Within HSE06 hybrid DFT, Cu2W2O7 [C2/m] is found to have a heat of formation of -1.7 eV/atom.
Within r2SCAN meta-GGA, Ca₂SiSnTe₆ [P-1, no. 2] is found to have a heat of formation of -0.8 eV/atom.